First-principles data

Calculations on Ag2Ti2P2S11 [Pnma] with r2SCAN+rVV10 yield a layer thickness z_max − z_min from atomic coordinates of 11.29 Å, a basal spacing of the crystal of 12.04 Å and a minimum interlayer atom–atom distance of 3.32 Å.
Calculations on ZrGe2F8 [C2/m] with r2SCAN+rVV10 yield a layer thickness z_max − z_min from atomic coordinates of 2.81 Å, a basal spacing of the crystal of 4.94 Å and a minimum interlayer atom–atom distance of 2.95 Å.
With r2SCAN+rVV10, we obtain for NiAu2Bi4 [R-3m] a layer thickness z_max − z_min from atomic coordinates of 8.44 Å, a lattice strain on going from bulk to free-standing monolayer of 1.0 %, a basal spacing of the crystal of 11.36 Å and a minimum interlayer atom–atom distance of 3.49 Å.
With r2SCAN+rVV10, we obtain for SrRhGe [P4/nmm] a layer thickness z_max − z_min from atomic coordinates of 5.15 Å, a lattice strain on going from bulk to free-standing monolayer of 0.0 %, a basal spacing of the crystal of 8.59 Å and a minimum interlayer atom–atom distance of 4.42 Å.